Computed values

Within DD-PBE0 on HSE06 geometries, a silicon vacancy in beta-Si$_{3}$N$_{4}$ (charge -3, spin 1/2, about Cs symmetry, nucleus: N with 2 Si at 1.65 to 1.66 Å, with the most spin) is found to have a ¹⁴N Fermi contact hyperfine constant of 26.6 MHz, a ¹⁴N anisotropic hyperfine constant b (A∥ = a + 2b) of 36.2 MHz, a C$_{Q}$(¹⁴N) of 5.00 MHz and a local spin population from Voronoi analysis of 0.740 electrons.
Interstitial C in wurtzite AlN (P63mc) (charge +1, spin 1/2, about Cs symmetry, nucleus: N with 4 Al at 1.86 to 1.91 Å, 3.73 Å from the atom with the most spin, mean of 2 alike) was studied in PBEsol on HSE06 geometries, where its ¹⁴N Fermi contact hyperfine constant equals 3.90 MHz, its ¹⁴N anisotropic hyperfine constant b (A∥ = a + 2b) equals 0.96 MHz and its local spin population from Voronoi analysis equals 0.017 electrons.
Within DFT-HSE06, a germanium-on-gallium substitution neighboring a gallium vacancy in hexagonal GaN (charge 0, spin 1, about C1 symmetry, nucleus: N with 3 Ga at 1.92 to 1.93 Å, 3.6 Å from the atom with the most spin) is found to have a ¹⁴N Fermi contact hyperfine constant of 18.6 MHz, a ¹⁴N anisotropic hyperfine constant b (A∥ = a + 2b) of 19.1 MHz, a C$_{Q}$(¹⁴N) of 4.07 MHz, a η$_{Q}$ of 0.03, a local spin population from Voronoi analysis of 0.835 electrons and an integrated s spin density inside the atomic PAW sphere of 0.024 electrons.
Within r2SCAN on HSE06 geometries, a silicon vacancy neighboring a hydrogen interstitial defect in sinoite (Si$_{2}$N$_{2}$O) (charge -2, spin 1/2, about C1 symmetry, nucleus: N with 2 Si at 1.62 to 1.63 Å, 3.09 Å from the atom with the most spin) (remark: in a test radical the isotropic part was over 25% off the all-electron value) is found to have a ¹⁴N Fermi contact hyperfine constant of 15.0 MHz and a ¹⁴N anisotropic hyperfine constant b (A∥ = a + 2b) of 2.82 MHz.
Within DFT-HSE06, interstitial N in 3C-SiC (F-43m) (3C polytype, charge 0, spin 1/2, about C2v symmetry, nucleus: N with 1 C at 1.38 Å and 2 Si at 1.70 Å, part of the defect, 1.38 Å from the atom with the most spin) is found to have a ¹⁴N Fermi contact hyperfine constant of -2.41 MHz, a ¹⁴N anisotropic hyperfine constant b (A∥ = a + 2b) of 4.33 MHz, a C$_{Q}$(¹⁴N) of -4.32 MHz, a η$_{Q}$ of 0.31, a local spin population from Voronoi analysis of 0.068 electrons and a N$_{p}$↑ − N$_{p}$↓ in the atom's PAW sphere of 0.039 electrons.